Al3RhIr2Zr3 [P-62m, hexagonal] / DFT-LDA / N(E) within ~0.2 eV of EF: 0.547 states/eV per atom
niobium hemicarbide [P-3m1, trigonal] / HSE / N(E) within ~0.2 eV of EF: 0.233 states/eV per atom / Fermi velocity averaged over the Fermi surface: 4.310 10⁵ m/s
Ba3La4Se9 [R3] / SevenNet-l3i5 (machine-learned potential) / minimum optical phonon frequency ω_min at the Γ point (imaginary modes negative): 41.63 cm^-1
TiPtGe [P63mc] / GGA-PBEsol / incompressibility: 156 GPa
magnesium metasilicate post-perovskite / HSE06+BSE / electron–hole binding energy of the lowest direct excitonic state: 0.488 eV / spectral position of the lowest-energy bright exciton: 6.531 eV / index of refraction n at a wavelength of 589 nm accounting for electron-hole attraction: 1.809 [lab value: MgSiO3 (clinoenstatite): refractive index 1.654 (at 589 nm, single listed index)]
AgLaNa2I6 [P-3m1, trigonal] / HSE / mean atomic volume: 59 A^3/atom
Ba2SrSO6 [Fm-3m], at 1.5 GPa / r²SCAN (remark: without LO-TO splitting) / highest optical phonon frequency at Γ: 756 cm^-1
AlGaTi [P-6m2, hexagonal] / DFT-LDA / mean atomic volume: 15 A^3/atom
Cu2HgSnTe4 [I-42m], +2.25% biaxial strain in the (001) plane, other dimensions held / HSE / computed smallest valence-to-conduction band gap at the same k-point: 0.325 eV / strain energy Es: 9.076 meV per atom / average in-plane normal stress (+ tensile, − compressive): 2.057 GPa
MgCdSTe [Pmm2, orthorhombic], -2.25% biaxial strain in (100), no Poisson relaxation / HSE / computed smallest valence-to-conduction band gap at the same k-point: 1.886 eV
PtRhTa [P63/mmc, hexagonal] / HSE12s / computed Eg: 0.0 eV
Cd4HgS4Te [I-4m2] / r2SCAN+D3(BJ)-ATM / me*: 0.10 m_0
Pt4HfSe9Te [P3m1, trigonal] / r2SCAN+rVV10 / N(E) within ~0.4 eV of EF: 0.213 states/eV per atom
bismuth oxyselenide [Immm, orthorhombic] / vdW-DF3-opt2 (remark: without LO-TO splitting) / highest optical phonon frequency at Γ: 337 cm^-1
Al3RhCa2 [R-3m, rhombohedral] / TM / mean atomic volume: 19 A^3/atom
BaPdAs [P-6m2] / r²SCAN / lattice constant a: 4.363 Å / cell length c: 4.769 Å / density: 6.731 g/cm³ / average nearest-neighbor distance: 2.835 Å
AuAg2Na3C6 [C2/m, monoclinic] / optB88-vdW / E_f: 0.3 eV per atom
Pb2SeTe [P-6m2, hexagonal] / PET-MAD-S 1.6 (machine-learned potential) (remark: without LO-TO splitting) / highest optical phonon frequency at Γ: 140 cm^-1
Ru2Y2GeSi [P4mm, tetragonal], at p = 4 GPa / HSEsol / N(E) within ~0.2 eV of EF: 0.493 states/eV per atom
WMo3O12 [P1, triclinic] / GGA-PBEsol / density: 5.096 g/cm³ / average nearest-neighbor distance: 1.767 Å / lattice constant a: 5.248 Å / unit-cell edge length b: 5.327 Å / cell length c: 7.734 Å / mean bond length at the W site for 6-fold coordination: 1.932 Å
BeLi2SiSe4 [I-4, tetragonal] / HSE / computed smallest valence-to-conduction band gap at the same k-point: 3.574 eV
V6AgNi [Pm-3] / DFT-LDA / E_f: 0.1 eV per atom
nickel cyanamide [R-3m, rhombohedral], -3% (0001) biaxial strain / GAM / maximum local spin moment: 1.260 Bohr magnetons / strain energy Es: 10.71 meV per atom / average in-plane normal stress (+ tensile, − compressive): -5.274 GPa
LiS8 [C2/m] / HSE06+D3(BJ) / computed Eg: 0.0 eV
magnesium indium selenide [R-3m, rhombohedral] / DFT-LDA (remark: without LO-TO splitting) / highest optical phonon frequency at Γ: 271 cm^-1
Pt3NiTa6 [Amm2, orthorhombic] / mBEEF / mean atomic volume: 16 A^3/atom
CaBaLi2As2 [P-3m1, trigonal] / DFT-LDA (remark: without LO-TO splitting) / highest optical phonon frequency at Γ: 405 cm^-1
Mg2SiO4 [P-3m1] / r2SCAN+D3(BJ) / static relative permittivity: 7 [lab value: Mg2SiO4 (forsterite, Pnma): static permittivity 6.22 (298 K)]
HgCd2MgS4 [P3m1, trigonal] / r²SCAN (remark: doubtful: two programs disagree under PBEsol) / phonon thermal conductivity along the c-axis at 300 K: 1.503 W m⁻¹ K⁻¹
diyttrium triselenide [C2/m, monoclinic], +1.5% (001) biaxial strain / GGA-PBEsol / strain energy Es: 3.364 meV per atom / average in-plane normal stress (+ tensile, − compressive): 1.268 GPa
CdAl2SeTe3 [P1] / HSE / mean atomic volume: 31 A^3/atom
AgCaSi3 [I4mm, tetragonal] / GGA-PBEsol (remark: doubtful) / Drude plasma frequency for light polarized along c: 2.609 eV / ρλ along the c-axis: 51.79 10⁻¹⁶ Ω m²